r²SCAN predicts that an O atom (bonded to 2 Ga and 1 Zn; 2.86 Å from the defect) at interstitial H (charge -1; as H on metal; nearest metals Ga at 1.6 Å, Zn at 1.8 Å, Ga at 2.8 Å, Ga at 2.9 Å and In at 3.1 Å) in a-InGaZnO (In:Ga:Zn = 1:4:1) (remark: such values missed their lab check; a learned potential made the glass; usually not the lowest form at this charge; includes a lasting rearrangement of the glass) has a C_Q (e²qQ/h) of ¹⁷O of 4.32 MHz and a ηQ of 0.43. r²SCAN+rVV10 gives the reaction SiH2CH3* + H* → SiH2* + CH4(g) (elimination from an adsorbed fragment; the group's CH3 leaves with the other site's H) at neighbouring atoms of two dimers in one row (Ge-SiH2CH3 and Ge-H) on Ge(001)-(2×1) with all other surface sites capped by H (A = 2.56 nm² per surface cell) (remark: not checked against measurements; a lower path may exist; a spin crossing wasn't calculated; a state with two lone dangling bonds may have a lower, spin-polarized form) an Ea of 2.46 eV.